Simulation summary

compound	space group	theory	electron effective mass [m_e]
ScInAlN₃	C2/c, monoclinic	HISS	0.61